| Formula | Symmetry | System | Method | Remark | Result |
|---|---|---|---|---|---|
| ZrNbC | P-3m1, #164 | at 10 gigapascals | MN12-SX | - | mean density of states in a window of roughly ±0.4 eV centred on E$_{F}$ 0.426 states/eV per atom |
| Ta$_{2}$TiNb$_{3}$C$_{6}$ | P3m1, #156 | - | MN15-L | - | mean density of states in a window of roughly ±0.4 eV centred on E$_{F}$ 0.416 states/eV per atom |
| Lu$_{2}$Ge$_{2}$Te$_{7}$ | C2/m, #12 | - | r2SCAN-L | - | mean density of states in a window of roughly ±0.4 eV centred on E$_{F}$ 0.370 states/eV per atom |
| V$_{2}$Nb$_{2}$S$_{5}$Se$_{3}$ | Pm, #6 | ferromagnetic order | SOGGA11 | - | mean density of states in a window of roughly ±0.4 eV centred on E$_{F}$ 0.618 states/eV per atom; degree of spin polarisation around E$_{F}$ 4.22 %; largest atomic spin magnetic moment 0.473 Bohr magnetons |
| Sr$_{4}$Hf$_{3}$TiO$_{11}$ | Pm, #6 | - | GGA-PBEsol | - | mean density of states in a window of roughly ±0.4 eV centred on E$_{F}$ 0.237 states/eV per atom |
| Nb6Fe7 | R-3m | at 8 GPa | GGA-PBEsol | - | mean density of states in a window of roughly ±0.4 eV centred on E$_{F}$ 1.195 states/eV per atom; degree of spin polarisation around E$_{F}$ -7.51 %; largest atomic spin magnetic moment 1.068 Bohr magnetons |
| La6SbBi5 | C2/m | - | mBEEF | - | mean density of states in a window of roughly ±0.4 eV centred on E$_{F}$ 0.143 states/eV per atom |
| MnV$_{2}$S$_{2}$Se$_{2}$ | C2/m, #12 | ++− spin pattern | r2SCAN meta-GGA | - | mean density of states in a window of roughly ±0.4 eV centred on E$_{F}$ 0.525 states/eV per atom; degree of spin polarisation around E$_{F}$ 5.17 %; largest atomic spin magnetic moment 3.506 Bohr magnetons |
| Nb4Co3PtSi8 | I-42m | - | r2SCAN meta-GGA | - | mean density of states in a window of roughly ±0.4 eV centred on E$_{F}$ 0.487 states/eV per atom |
| Si$_{5}$NbAl$_{2}$C$_{4}$ | P3m1, #156 | - | GGA-PBEsol | - | mean density of states in a window of roughly ±0.4 eV centred on E$_{F}$ 0.287 states/eV per atom |
| Y$_{4}$Au$_{4}$SiGe$_{3}$ | Cm, #8 | +2.4% biaxial strain parallel to (010) | HISS | - | mean density of states in a window of roughly ±0.4 eV centred on E$_{F}$ 0.297 states/eV per atom |
| FeIn$_{3}$ | P4$_{2}$/mnm, #136 | in the RuIn$_{3}$ lattice | r2SCAN meta-GGA | - | mean density of states in a window of roughly ±0.4 eV centred on E$_{F}$ 0.453 states/eV per atom; degree of spin polarisation around E$_{F}$ -3.44 %; VRH shear modulus G 24.94 GPa; modulus of elasticity (Hill average) 63.59 GPa; c$_{11}$ 73.74 GPa; c$_{12}$ 24.28 GPa |
| Ca4ZnCu5In2 | Amm2 | - | GGA-PBEsol | - | mean density of states in a window of roughly ±0.4 eV centred on E$_{F}$ 0.457 states/eV per atom |
| WHf$_{3}$S$_{4}$Se$_{4}$ | Cm, #8 | ordered, space group Cm, 33% unlike pairs | r2SCAN meta-GGA | - | mean density of states in a window of roughly ±0.4 eV centred on E$_{F}$ 0.210 states/eV per atom; energy relative to the R3m ordering -37.35 meV atom⁻¹ |
| TaNb2MoS8 | Pmm2 | at 1 GPa | MS1 | - | mean density of states in a window of roughly ±0.4 eV centred on E$_{F}$ 0.537 states/eV per atom |
| CoNiSi$_{2}$ | Pmn2$_{1}$, #31 | +3.6% shear deformation between [010] and [001] | BEEF-vdW | - | mean density of states in a window of roughly ±0.4 eV centred on E$_{F}$ 0.421 states/eV per atom |
| Co$_{3}$Au$_{3}$Sn$_{2}$ | Pm, #6 | -2% strain applied along the [010] axis | HSE12s | - | mean density of states in a window of roughly ±0.4 eV centred on E$_{F}$ 0.249 states/eV per atom; largest atomic spin magnetic moment 2.005 Bohr magnetons |
| Mn$_{3}$ZnC$_{2}$ | P6$_{3}$/mmc, #194 | NM calculation | rMS-RPBEl | - | mean density of states in a window of roughly ±0.4 eV centred on E$_{F}$ 1.105 states/eV per atom |
| Ti$_{3}$Ru$_{3}$IrPt$_{2}$Sn$_{3}$ | Imm2, #44 | - | SG4 | doubtful: the average over energy may be far from the value at the Fermi level itself, and can even change the other way | mean density of states in a window of roughly ±0.4 eV centred on E$_{F}$ 0.405 states/eV per atom |
| Co$_{3}$RuNi$_{4}$Si$_{4}$ | P-1, #2 | - | r2SCAN-L | - | mean density of states in a window of roughly ±0.4 eV centred on E$_{F}$ 0.799 states/eV per atom |
| V6TeSe | P-3 | - | MS0 | - | mean density of states in a window of roughly ±0.4 eV centred on E$_{F}$ 0.607 states/eV per atom |
| VFeAs2 | Pmc21 | spins 90° spiral | GGA-PBEsol | - | mean density of states in a window of roughly ±0.4 eV centred on E$_{F}$ 0.888 states/eV per atom; largest atomic spin magnetic moment 1.126 Bohr magnetons; energy difference E − E(ferromagnetic start) 21.29 meV per Fe atom |
| Ti$_{5}$Pb$_{3}$ | P6$_{3}$/mcm, #193 | - | mBEEF | - | mean density of states in a window of roughly ±0.4 eV centred on E$_{F}$ 0.948 states/eV per atom |
| WVO4 | I41md | +1.5% uniaxial strain along [100] | WC | - | mean density of states in a window of roughly ±0.4 eV centred on E$_{F}$ 0.411 states/eV per atom |